Calculated properties

r2SCAN+rVV10 predicts that the reaction SiH3CH3(g) + H* → SiH2CH3* + H2(g) (exchange with a surface group; the two bonds swap partners) at a surface Ge atom next to Ge on (2×1) phase of H-capped Si(001) (2.36 nm² surface cell) has a d(Si–Ge) of the new bond in the product of 2.38 Å.
ωB97X-D3(BJ) predicts that gaseous SiBr4 (name: silicon tetrabromide) has a Hirshfeld charge of the silicon atom of 0.25 e and a Hirshfeld atomic charge of each Br of -0.06 e.
RPBE//rev-vdW-DF2 gives PH3* → PH2* + H* on Al/Co-terminated CoAl(110) (remark: not checked against measurements) a reaction energy at infinite separation of the adsorbed species of -0.97 eV.
RPBE ΔSCF on r2SCAN+rVV10 geometries predicts that an N atom (in H3N2; bonded to 2 H and N, and to Ir of the surface) of the adsorbed product of the step N2H4 → NHNH2* + H* (N2H4 dissociates at a bond to H) on clean Ir(111) surface (coverage = 0.98/nm2) (remark: not checked against measurements; the product may have lower forms) has a N 1s core-level shift relative to N bonded to 2 H and one N in gas-phase N2H4 after adding the work function of the adsorbate-free surface of 0.20 eV.
r2SCAN + SOC + Boltzmann transport with a constant mean free path gives CaGa2 (P63/mmc) (r2SCAN structure) (remark: the same calculation in r2SCAN missed its lab check; the mean Hall coefficient's sign depends on the scattering that is assumed) an initial slope dρ_H/dB of the ordinary Hall resistivity for B ∥ a at 295 K (negative if electron-like) of -0.802 ×10⁻¹⁰ m³/C, a low-field ordinary Hall coefficient RH at 295 K for B ∥ c of -18.7 ×10⁻¹⁰ m³/C and an ordinary Hall coefficient R0 in the weak-field limit at 295 K, averaged over directions (negative for electron-like carriers) of -6.77 ×10⁻¹⁰ m³/C.
CCSD(T)//ωB97X-D3(BJ) predicts that dissociative electron capture by gaseous SnClBr to give SnCl + Br⁻ (remark: not checked against measurements) has a reaction threshold energy from thermochemistry at 0 K of 0.07 eV.
r2SCAN on r2SCAN+rVV10 geometries predicts that one triplet O2 molecule in H12Si108 model of a-Si:H with 10% H (at the minimum-energy site of one simulation cell, centre 2.67 Å from the closest atom of the guest-free glass, closest contact O···H = 2.56 Å) (remark: not checked against measurements; a learned potential made the glass; the search can miss sites where the gas takes an electron or reacts; for the intact gas, which may also react with the glass) has an incorporation energy E_inc (free-gas reference, negative means bound) of -0.11 eV.
r2SCAN on r2SCAN+rVV10 geometries gives a surface Ru atom (bonded to 9 Ru, and to C of the adsorbate; 0.1 Å above the adsorbate-free surface's top heavy atom; one of 2 alike) beside intact adsorbed benzotriazole on clean Ru(0001) surface (coverage = 0.99/nm2) a net Bader charge of the ruthenium atom in the ground state of 0.07 e, a q_Bader(Ru) with the core hole (hole charge included) of -0.23 e and an initial-state Ru 3d5/2 CLS range over like atoms (max − min) of 0.07 eV.
r2SCAN+rVV10 gives the reaction N-[C3H7Cl2Si]* + HfCl4 → N-HfCl3* + [C3H7Cl2Si]Cl at a full inhibitor layer of trichloro(propyl)silane (bound by Si(nPr)Cl3 + H* → SiC3H7Cl2* + HCl; 2.6 per nm²), less one molecule per cell, on a-Si3N4 with 4.3 NH2/nm² and 4.3 NH/nm² (1.16 nm² surface unit cell) (remark: not checked against measurements; an unconfirmed saddle; its edge-sharing tetrahedra may be unusually reactive; one patch of a glass that a learned potential made; the slab has a lower form) an energy of the transition state with respect to the separated reactants of 0.96 eV and an activation energy from the adsorbed state of 1.50 eV.
rev-vdW-DF2 gives the surface reaction AlHI* → AlI* + H* on the Al-terminated γ-TiAl(110) surface (remark: this method missed its lab check; no saddle, as the path falls straight to the products) a proposed-path barrier height above the adsorbed initial state of 0.07 eV.
r2SCAN+rVV10 predicts that ZrO2 in the tetragonal P42/nmc phase with 6.25% lanthanum and 6.25% niobium substitution on the cation sublattice (stress-free, Zr28La2Nb2O64 SQS supercell, one configuration) (remark: not checked against measurements) has a VRH bulk modulus of 187 GPa and an isotropic aggregate shear modulus, (GV + GR)/2 of 59 GPa.
r2SCAN predicts that a Zn atom (bonded to 4 O; 2.95 Å from the defect) at an O vacancy (charge 0; the missing O was bonded to 1 Ga and 2 Zn; nearest metals Ga at 1.6 Å, Zn at 1.7 Å, Zn at 2.1 Å, Zn at 2.9 Å and Ga at 3.0 Å) in low-density a-InGaZnO4 (ρ = 5.24 g/cm³) (remark: such values missed their lab check; a learned potential made the glass; includes a lasting rearrangement of the glass) has a ⁶⁷Zn quadrupole coupling C_Q (eQV_zz/h) of -15.6 MHz and a ηQ of 0.50.
ωB97M-V/SMD//B3LYP-D4 gives the second transition state in the aqueous oxidation of the Si-Ge bond of SiH2(OH)-GeH3 (a cluster model of SiGe) by peracetic acid (3 further explicit waters, etchant at 1 mol/L, multistep oxidation; at this point: 2 H transfers) a Wiberg bond order (WBO) of the silicon–germanium bond to the leaving group of 0.92, an IAO net charge q(Si) of the central atom of 0.91 e and an IAO charge on the leaving Ge of 0.12 e.
PBE0-D3(BJ)//ωB97X-D3(BJ) predicts that the gas-phase dissociative ionization e⁻ + CMe4 → CH2tBu + H⁺ + 2 e⁻ (parent molecule: neopentane) has a reaction threshold energy from thermochemistry at 0 K of 17.83 eV.
DD-PBE0 on HSE06 geometries predicts that a substitutional Cu impurity at the Hf site in m-hafnia (charge -1, spin 1, about C1 symmetry, nucleus: O with 3 Hf at 2.11 to 2.21 Å and 1 Cu at 2.31 Å, 2.31 Å from the atom with the most spin) (remark: the ground state is unsure) has an isotropic hyperfine interaction with the oxygen-17 nucleus of -11.6 MHz, an electron–nuclear dipolar coupling constant T for ¹⁷O (A∥ = A_iso + 2T) of -5.49 MHz, a CQ(¹⁷O) of -1.34 MHz and a Voronoi spin population of the atom of 0.059 electrons.
ωB97M-V/SMD//B3LYP-D4 predicts that the fourth intermediate in the aqueous cleavage of the Si-N bond of Si(NH2)3-NHSi(CH3)3 (a cluster model of SiCN) by water (helped by H3PO4) (3 further explicit waters, etchant at 1 mol/L, associative path; at this point: adduct) has a Wiberg bond order (WBO) of the silicon–nitrogen bond to the leaving group of 0.71, an IAO net charge q(Si) of the central atom of 1.72 e and an IAO charge on the leaving N of -1.18 e.